crystal & space group & functional & atomic volume [Å³ per atom] \\
\hline
Rb2Na3InS4 & P42/mcm & DFT (PBE) & 30 \\